Computed values

Crystal & Space group & Case & Method & Conduction band minimum below the vacuum level [eV] \\
\hline
Mg2HfO4 & #12 & (100) facet, 10.6 Å slab & GGA-PBEsol & 2.36 \\
Cs2TeCl4Br2 & #139 & (100) facet, 11.3 Å slab & GGA-PBEsol & 3.97 \\
BeZnS2 & - & film, in (11-20) orientation,, around 7 Å thick, {110} surface in the parent cubic setting, substitutional Se on the outermost S sites & DFT-LDA & 3.21 \\
Pb3SnS4 & P21/m & (010) surface, 4.1 Å film & r²SCAN & 3.08 \\